At the GGA-PBEsol level, a neutral In_i center in In4 Pt1 Sr1 (space group P21/m) (24-atom cell, from the pure elements) (remark: doubtful) shows a defect formation energy of 1.6 eV.

According to GGA-PBEsol, a neutral Y_i center in Al4 Ga2 Pd1 Y1 (space group P4/mmm) (32-atom cell, from the pure elements) has a defect formation energy of 2.3 eV.

According to HSE, a neutral V_La center in Ba1 Ca1 La1 (space group P4/nmm) (24-atom cell, from the pure elements) (remark: doubtful: it includes the strain energy of another functional's geometry) has a defect formation energy of 1.6 eV.

At the r²SCAN level, a neutral Vac_Cr center (next to 2 Cr and 6 V) in Cr5 V3 (space group Im-3m) (32-atom cell, Cr-rich) shows a defect formation energy of 3.0 eV.

According to HSE, a neutral V_Hf center (site 7 of 7) in C6 Hf7 N2 Ta1 (space group Cm) (48-atom cell, from the pure elements) (remark: doubtful: it includes the strain energy of another functional's geometry) has a defect formation energy of 7.6 eV.

According to rev-vdW-DF2, a neutral Te vacancy (site 3 of 5) in Zr2Pd3Te10 (space group P-1) (30-atom cell, from the pure elements) (remark: doubtful: it includes the strain energy of another functional's geometry) has a defect formation energy of 0.5 eV.

At the r²SCAN level, a neutral Ti vacancy in Ti2VGe6 (space group C222) (36-atom cell, from the pure elements) shows a defect formation energy of 3.2 eV.

According to vdW-DF-cx, a neutral Al_Fe center (site 2 of 2) in Al1 Fe6 Ge1 (space group P-6m2) (24-atom cell, from the pure elements) (remark: doubtful: it includes the strain energy of another functional's geometry) has a defect formation energy of -0.2 eV.